[SevenNet-0+D3(BJ) (machine-learned potential)] SiO2 [I41/amd]: relative energy E_rel (reference: P41212 structure) = 170.1 meV per atom